Calculated properties

1. ZnInPS (space group R3m): DFT-PBEsol calculated max. energy gap near E_F 0.706 eV, calculated highest occupied to lowest unoccupied eigenvalue gap 0.706 eV
2. CdZnS2 (space group P-4m2), O(i) (q = 0) defect, supercell size: 32 atoms: evGW@r2SCAN calculated max. energy gap near E_F 2.442 eV, calculated highest occupied to lowest unoccupied eigenvalue gap 2.442 eV